Calculations on NH₃(a) → NH₂(a) + H(a) on the Mo(110) surface with a preadsorbed fluorine density of 7.1 atoms/nm² (1.12 nm² cell) with RPBE//rev-vdW-DF2 (remark: the barrier may be too high, as the path starts above the reactants' lowest state; the layer rearranges into a higher form than its reference, and a lower one may exist; any barrier to entering the layer is left out) yield an energy of the transition state relative to the gas-phase reactant of 0.67 eV. Calculations on CH₃CH(CH₃)OH* dissociation to CH₃C(CH₃)OH* and H* on the Ru(0001) surface with 1.9 preadsorbed EtCp ligands per nm² (1.59 nm² cell) with optB88-vdW//rev-vdW-DF2 (remark: the same calculation in rev-vdW-DF2 missed its lab check on clean surfaces' barriers; any barrier to entering the layer is left out) yield an energy of the transition state relative to the gas-phase reactant of 0.22 eV.